Formula	Case	Functional	Remark	Result
Ru(0001)-(1×1)-H with H in all fcc hollows	surface Ru atom (bonded to 2 H and 9 Ru, and to O of the adsorbate; level with the adsorbate-free surface's top heavy atom; one of 3 alike) beside intact adsorbed O2, coverage 0.99 × 10¹⁴ cm⁻²	PBEsol ΔSCF on r2SCAN+rVV10 geometries	at best metastable, as a reacted form is lower; a bond of the surface opens	core-level Ru 3d5/2 binding energy (from the Fermi level, calibrated to one measured line) 279.95 eV; core-level Ru 3d5/2 binding-energy shift (relative to the substrate's own line) -0.04 eV
bare RuAl(110)	surface Ru atom (bonded to 6 Al and 4 Ru, and to C and Pt of the adsorbate; 0.2 Å above the adsorbate-free surface's top heavy atom) beside reacted Pt(MeCp)Me3 (split into C8H12Pt (on Al and Ru), CH3 (on Al and Ru) and H (on Ru)), coverage 1.00 per nm²	PBEsol ΔSCF on r2SCAN+rVV10 geometries	its lab check passed, but had no case like this; its calibration, in a metal, may not carry over; other products may be lower	core-level Ru 3d5/2 binding energy (from the Fermi level, calibrated to one measured line) 279.00 eV